Simulation summary

At the HSE06@PBE level, wurtzite GaN (+1.2% biaxial strain in the (0001) plane) shows a calculated direct band gap of 2.766 eV. Experiment gives unstrained GaN (wurtzite, P63mc) a band gap of 3.4 eV (at Γ). At the HSE06@PBE level, Ge2SiN4 (space group Pm) (+1% uniaxial strain along [010]) shows a calculated direct band gap of 4.696 eV. At the PBE+D3(BJ) level, HgZnS2 (space group P63mc) shows a calculated direct band gap of 0.386 eV. According to DFT-LDA, ordered AlP0.5Sb0.5 (space group R3m) has a calculated direct band gap of 0.456 eV. According to HSE06@PBE, 2H-SiC (space group P63mc) (-1.5% uniaxial strain along [0001]) has a calculated direct band gap of 4.970 eV. Measurements on unstrained SiC (3C, F-43m) find a smallest direct gap of 5.8 eV (X5v-X1c critical point transition, assigned with band calculation, reflectivity). According to PBE0, LaYO3 (space group P3m1) has a calculated direct band gap of 6.733 eV. At the DFT (PBEsol) level, Ge2CO6 (space group C2) (+1.6% biaxial strain in the (001) plane, other dimensions held) shows a calculated direct band gap of 3.651 eV. According to HSE06@PBE, ordered Ba0.75Ca0.25F2 (space group Pm-3m) has a calculated direct band gap of 8.169 eV. According to HSE06@PBE, In5Cl9 (space group R-3c) has a calculated direct band gap of 3.644 eV. According to GW (G0W0 from PBEsol), Cu2InGaO4 (space group P-3m1) has a calculated direct band gap of 1.982 eV. At the vdW-DF level, Cd5S3SeTe (space group Imm2) (at 2 GPa) shows a calculated direct band gap of 0.562 eV. According to DFT-LDA, ordered Ge0.5Si0.5O2 (space group Pc) (-1.5% biaxial strain in the (001) plane) has a calculated direct band gap of 4.669 eV.